DFT (PBEsol) run on WS2 (tungsten(IV) sulfide) [Pnma] finished: density of states within about 0.4 eV of the Fermi level = 0.542 states/eV per atom, energy relative to the P42/mnm structure = 118.8 meV/atom
DFT (PBEsol) run on Nb3CS2 [P-3m1], at 12 GPa finished: density of states within about 0.4 eV of the Fermi level = 0.652 states/eV per atom
DFT (PBE) run on Ni4Cu3In7 [P3m1] (remark: doubtful) finished: density of states within about 0.4 eV of the Fermi level = 0.764 states/eV per atom
rev-vdW-DF2 run on YNi4B [P6/mmm] finished: density of states within about 0.4 eV of the Fermi level = 0.575 states/eV per atom
GFN1-xTB (tight binding) run on Sn2Si5C2Ge5 [R3m], -2% uniaxial strain along [0001] finished: density of states within about 0.4 eV of the Fermi level = 0.139 states/eV per atom
vdW-DF-cx run on TaSnPt2Te8 [P2/m], -0.75% biaxial strain in the (001) plane finished: density of states within about 0.4 eV of the Fermi level = 0.566 states/eV per atom
DFT (r2SCAN) run on MnZn4 [Im-3m] (remark: not the ground state; doubtful) finished: density of states within about 0.4 eV of the Fermi level = 0.664 states/eV per atom
TPSS run on Ti3NbCo12 [Cmmm], -2.25% biaxial strain in the (010) plane finished: density of states within about 0.4 eV of the Fermi level = 1.113 states/eV per atom, energy relative to the unstrained cell = 19.53 meV/atom, mean in-plane stress, positive in tension = -12.32 GPa
DFT (PBEsol) run on Sr2CuTl2O6 [Cmce] finished: density of states within about 0.4 eV of the Fermi level = 0.140 states/eV per atom
revTPSS run on ZrMoSe2Te2 [Pm] finished: density of states within about 0.4 eV of the Fermi level = 0.632 states/eV per atom
DFT (LDA) run on Sn4Si4C5Ge3 [Pm], -2.25% biaxial strain in the (100) plane finished: density of states within about 0.4 eV of the Fermi level = 0.145 states/eV per atom
DFT (PBEsol) run on VSn4S9Se [P3m1], -2.4% biaxial strain in the (0001) plane finished: density of states within about 0.4 eV of the Fermi level = 0.163 states/eV per atom, spin polarisation near the Fermi level = 73.05 %, largest spin moment on one atom = 1.122 μB